First-principles data

With rev-vdW-DF2, we obtain for CNC(CH3)NC adsorbed on Co(0001) a shortest bond from adsorbate C to surface Co of 1.88 Å, a longest C-N bond length within the adsorbate of 1.35 Å, a C-C bond length within the adsorbate of 1.49 Å and a longest C-H bond length within the adsorbate of 1.10 Å.

With rev-vdW-DF2, we obtain for COH on Co/Si-terminated CoSi(100) a shortest bond from adsorbate C to surface Co of 1.79 Å, a shortest bond from adsorbate C to surface Si of 1.87 Å, a C-O bond length within the adsorbate of 1.32 Å and a O-H bond length within the adsorbate of 0.98 Å.

With rev-vdW-DF2, we obtain for C₂H₄ on Al/Co-terminated CoAl(110) a shortest bond from adsorbate C to surface Co of 2.01 Å, a shortest bond from adsorbate C to surface Al of 2.30 Å, a shortest bond from adsorbate H to surface Co of 1.76 Å, a longest C-H bond length within the adsorbate of 1.17 Å and a C-C bond length within the adsorbate of 1.46 Å.